Calculated properties

Calculations on BaSnO2 (P21/c) with PBEsol yield a harmonic average of the effective mass of holes over crystal directions of 0.767 m0, a VRH shear modulus G of 26.23 GPa and an isotropic Young's modulus in the Voigt–Reuss–Hill (VRH) scheme of 67.97 GPa.
Calculations on a 2D sheet of bismuth telluride (R-3m) (3 layers) with PBE+D3(BJ) yield a harmonic average of the effective mass of holes over crystal directions of 0.655 m0.
Calculations on Mg2Cd4SeTe5 (Cm) with PBEsol yield a harmonic average of the effective mass of holes over crystal directions of 0.272 m0 and a mixing enthalpy with respect to Cm Cd6SeTe5 and Cm Mg6SeTe5 of 4.813 meV per atom.
With PBEsol+D3, we obtain for BiSbI6 (R3) a harmonic average of the effective mass of holes over crystal directions of 1.373 m0.